First-principles data

HSE06 predicts that W4Sr7O19 (C2/m, monoclinic) has a calculated minimum direct band gap of 4.24 eV.

r2SCAN predicts that Hg4Cu2Sc3 (P-6, hexagonal) has a mean atomic volume of 19.0 Å³ per atom.

r2SCAN predicts that Cd2Cs2S3 (C2/m, monoclinic) has a phonon thermal conductivity κph in the direction where it is highest, from the Boltzmann equation with r2SCAN at room temperature of 0.77 W/(m K).

r2SCAN+U gives FeBi3O7 (P21, monoclinic) a magnetization M of 0.00 μB per atom.

r2SCAN predicts that GaCsBr4 (Pnma, orthorhombic) has a mean atomic volume of 39.0 Å³ per atom.

r2SCAN, for the best-conducting or the mean polarisation gives Cu2Pt7Ac3 (R-3m, rhombohedral) (remark: above a zero of ε1 at 0.53 eV that is too damped to count) a lowest plasmon energy ħω_p (highest-conductivity or averaged polarization) of 11.72 eV.

HSE06 predicts that ordered Mg0.25Cd0.25Zn0.5O (I-42m, tetragonal) has a calculated minimum direct band gap of 2.48 eV and a calculated band gap with SOC of 2.47 eV.

r2SCAN predicts that rock-salt YbTe has a magnetization M of 0.00 μB per atom.